Within optB86b-vdW on r²SCAN geometries, interstitial Be in Ti2CN (#141) (an ordered alloy) (remark: not checked against measurements) is found to have a dissolution energy of Be, referenced to bulk Be of 3.22 eV.
Within r²SCAN+rVV10 on rescaled r²SCAN geometries, interstitial F in Nb2N (#162) (most stable site, F taken from F2 gas) (remark: not checked against measurements) is found to have a solution energy without ZPE correction of -0.95 eV and a solution energy including r2SCAN zero-point energy of -0.89 eV.
Bi on C's site in NbC (Fm-3m) (rich limits set by the pure elements or spontaneous vacancies, ignoring other compounds) was studied in DFT-r2SCAN (remark: not checked against measurements), where its solution energy of Bi under Nb-rich conditions, relative to bulk Bi equals 8.95 eV and its solution energy of Bi under C-rich conditions, relative to bulk Bi equals 9.01 eV.
Within DFT-r2SCAN, Na substituting for vanadium in V2AlC (#194) (remark: not checked against measurements) is found to have a solution energy of Na relative to bulk Na and bulk V of 4.09 eV.
Within optB86b-vdW on r²SCAN geometries, Re substituting for vanadium in V2N (#162) (rich limits set by the pure elements or spontaneous vacancies, ignoring other compounds) (remark: not checked against measurements) is found to have a solution energy of Re under V-rich conditions, relative to bulk Re of 1.70 eV and a solution energy of Re under N-rich conditions, relative to bulk Re of 0.06 eV.
Within r²SCAN on r²SCAN+rVV10 geometries, one H2O molecule in a-La2Si2O7 (at one cell's lowest site, centred 1.25 Å from the nearest atom of the undisturbed glass, closest contact H to O 1.49 Å) (remark: not checked against measurements; a learned potential made the glass; bonds of the glass change; for the intact gas, which may also react with the glass; counted from a lower form of the glass) is found to have a dissolution energy (referenced to the free gas, negative if favorable) of -1.26 eV.
Within PBE0-D3(BJ) on r²SCAN+rVV10 geometries, one triplet O2 molecule in a-Na2Si2O5 (at one cell's lowest site, centred 2.87 Å from the nearest atom of the undisturbed glass, closest contact O to Na 2.55 Å) (remark: not checked against measurements; a learned potential made the glass; bonds of the glass change; the search can miss sites where the gas takes an electron or reacts) is found to have a dissolution energy (referenced to the free gas, negative if favorable) of -0.17 eV.
Within RPBE on r²SCAN geometries, Be substituting for Al in Al3Sc (#221) (remark: not checked against measurements) is found to have a solution energy of Be relative to bulk Be and bulk Al of 0.68 eV.
Os on N's site in TiN (Fm-3m) (rich limits set by the pure elements or spontaneous vacancies, ignoring other compounds) was studied in RPBE on r²SCAN geometries (remark: not checked against measurements), where its solution energy of Os under Ti-rich conditions, relative to bulk Os equals 6.53 eV and its solution energy of Os under N-rich conditions, relative to bulk Os equals 8.29 eV.
Within DFT-r2SCAN, the bound B–vacancy pair, with the vacancy on the Ta site, in Ta2N (#162) (B next to 5 Ta and 2 N, including the vacancy's formation, B taken from B2H6 with release of H2, removed Ta referred to the pure element) (remark: not checked against measurements; a site further from the vacancy may bind it more) is found to have a solution energy without ZPE correction of 2.69 eV and a heat of solution with zero-point correction of 2.37 eV.
an Y atom dissolved interstitially in amorphous W64B20N16 (relaxed from the largest voids, mean over sites) was studied in PBEsol on r²SCAN geometries (remark: not checked against measurements; a learned potential made the glass), where its dissolution energy relative to bulk Y equals -0.58 eV.
Bi substituting for C in Ta2C (#164) (rich limits set by the pure elements or spontaneous vacancies, ignoring other compounds) was studied in optB86b-vdW on r²SCAN geometries (remark: not checked against measurements), where its solution energy of Bi under Ta-rich conditions, relative to bulk Bi equals 8.77 eV and its solution energy of Bi under C-rich conditions, relative to bulk Bi equals 10.76 eV.
Within DFT-r2SCAN, Zr substituting for Si in TiSi2 (#63) (the lowest of the inequivalent sites) (remark: not checked against measurements) is found to have a solution energy of Zr relative to bulk Zr and bulk Si of 0.98 eV.
Within RPBE on r²SCAN geometries, Sc on Ru's site in RuTi (Pm-3m) (rich limits set by the pure elements or spontaneous vacancies, ignoring other compounds) (remark: not checked against measurements; may not be converged with the cell's size) is found to have a solution energy of Sc under Ru-rich conditions, relative to bulk Sc of 2.54 eV and a solution energy of Sc under Ti-rich conditions, relative to bulk Sc of 1.06 eV.
Be on N's site in MoN (Pnma) (rich limits set by the pure elements or spontaneous vacancies, ignoring other compounds) was studied in optB86b-vdW on r²SCAN geometries (remark: not checked against measurements; the perfect host can distort, which makes this less sure), where its solution energy of Be under Mo-rich conditions, relative to bulk Be equals 1.76 eV and its solution energy of Be under N-rich conditions, relative to bulk Be equals 2.83 eV.
Within DD-PBE0 on r²SCAN geometries, an W atom dissolved interstitially in amorphous Zr2Al2O7 (charge +3, Fermi level at mid-gap, mean over cells' lowest sites) (remark: not checked against measurements; a learned potential made the glass) is found to have a solution energy with a gas-phase W atom as reference of -6.07 eV.
Sc at a substitutional site in Mo (#229) was studied in RPBE on r²SCAN geometries (remark: not checked against measurements), where its dissolution energy of Sc, referenced to bulk Sc equals -0.04 eV.
Y substituting for W in WC (#187) was studied in DFT-r2SCAN (remark: not checked against measurements; may not be converged with the cell's size), where its solution energy of Y relative to bulk Y and bulk W equals 4.08 eV.
Sn substituting for Al in Ni2Al3 (#164) (the lowest of the inequivalent sites) was studied in RPBE on r²SCAN geometries (remark: not checked against measurements), where its solution energy of Sn relative to bulk Sn and bulk Al equals 0.72 eV.
Os on Al's site in AuAl2 (Fm-3m) was studied in RPBE on r²SCAN geometries (remark: not checked against measurements), where its solution energy of Os relative to bulk Os and bulk Al equals 2.88 eV.
Au substituting for N in Ta4N3 (#139) (vacancy-ordered rock-salt structure, the lowest of the inequivalent sites) was studied in RPBE on r²SCAN geometries (remark: not checked against measurements), where its heat of solution of gold (references: bulk Au, N2) equals 7.32 eV.
Within RPBE on r²SCAN geometries, Cu on Si's site in Ni2Si (Pnma) (remark: not checked against measurements) is found to have a solution energy of Cu relative to bulk Cu and bulk Si of 1.27 eV.
Bi on Al's site in TiAl3 (I4/mmm) (the lowest of the inequivalent sites, rich limits set by the pure elements or spontaneous vacancies, ignoring other compounds) was studied in DFT-r2SCAN (remark: not checked against measurements), where its solution energy of Bi under Ti-rich conditions, relative to bulk Bi equals 0.84 eV and its solution energy of Bi under Al-rich conditions, relative to bulk Bi equals 1.42 eV.
Within PBEsol on r²SCAN geometries, Au substituting for C in Ti2AlC (#194) (remark: not checked against measurements) is found to have a dissolution energy of Au with bulk Au and diamond as reference states of 6.12 eV.
an Sn atom dissolved interstitially in amorphous ZrO2 (charge +3, Fermi level at mid-gap, mean over cells' lowest sites) was studied in DFT-r2SCAN (remark: not checked against measurements; a learned potential made the glass), where its dissolution energy relative to bulk Sn equals 0.34 eV and its solution energy with a gas-phase Sn atom as reference equals -2.79 eV.
Within DFT-r2SCAN, the bound S–vacancy pair, with the vacancy on the Mo site, in MoSi2 (#139) (S next to 5 Si, including the vacancy's formation, S taken from H2S with release of H2, removed Mo referred to the pure element) (remark: not checked against measurements; vacancy energies converge slowly with the cell's size in this crystal) is found to have a solution energy without ZPE correction of 5.95 eV and a heat of solution with zero-point correction of 5.86 eV.
Within RPBE on r²SCAN geometries, an Pt atom dissolved interstitially in amorphous Ti38B25N37 (relaxed from the largest voids, mean over sites) (remark: not checked against measurements; a learned potential made the glass) is found to have a dissolution energy relative to bulk Pt of 0.59 eV.
an extra La atom in amorphous ZrSiO4 (charge +3, Fermi level at mid-gap, mean over cells' lowest sites) was studied in PBEsol on r²SCAN geometries (remark: not checked against measurements; a learned potential made the glass), where its dissolution energy relative to bulk La equals -5.37 eV and its solution energy with a gas-phase La atom as reference equals -10.12 eV.
Within RPBE on r²SCAN geometries, Fe substituting for Zr in ZrC (#225) (rich limits set by the pure elements or spontaneous vacancies, ignoring other compounds) (remark: not checked against measurements) is found to have a solution energy of Fe under Zr-rich conditions, relative to bulk Fe of 3.81 eV and a solution energy of Fe under C-rich conditions, relative to bulk Fe of 2.93 eV.
Within optB86b-vdW on r²SCAN geometries, interstitial Sn in W2C (#162) (remark: not checked against measurements; a lower, disordered structure isn't counted) is found to have a dissolution energy of Sn, referenced to bulk Sn of 7.85 eV.
The bound H–vacancy pair, with the vacancy on the Si site, in NbSi2 (#180) (H next to 1 Si and 1 Nb, including the vacancy's formation, H taken from H2 gas, removed Si referred to the pure element) was studied in PBEsol on rescaled r²SCAN geometries (remark: not checked against measurements), where its solution energy without ZPE correction equals 2.52 eV and its solution energy including r2SCAN zero-point energy equals 2.57 eV.
Y interstitial in hydrogenated amorphous silicon (a-Si:H, 10 at.% H) (charge +3, Fermi level at mid-gap, mean over cells' lowest sites) was studied in PBEsol on r²SCAN geometries (remark: not checked against measurements; a learned potential made the glass; the glass settled further in some cells; this method may prefer other sites), where its dissolution energy relative to bulk Y equals -0.41 eV and its solution energy with a gas-phase Y atom as reference equals -5.02 eV.